First-principles data

1. (001) K₂RuBr₆ surface (space group No. 12), 11.8 Å film: r²SCAN E_vac − E_VBM 5.75 eV
2. (100) LiCaBi surface (space group No. 62), 15.4 Å film: vdW-DF-C09 E_vac − E_VBM 3.04 eV
3. PbBiO2Cl (space group Cmcm), (110) surface, 15.3 Å film: GGA-PBEsol E_vac − E_VBM 5.37 eV
4. (100) ST12 Ge surface, 14.8 Å film, hydrogen-capped: WC E_vac − E_VBM 4.85 eV
5. (101) Ba₃Lu₂O₆ surface (space group No. 139), 12.6 Å film: WC E_vac − E_VBM 3.74 eV
6. CdO (space group P63/mmc), (0001) surface, 9.5 Å film: r²SCAN+rVV10 E_vac − E_VBM 5.48 eV
7. BiSbS₃ (space group No. 12), ultrathin sheet, 2 layers: rev-vdW-DF2 E_vac − E_VBM 6.00 eV
8. CoCl₃, ultrathin sheet: r²SCAN+rVV10 E_vac − E_VBM 7.19 eV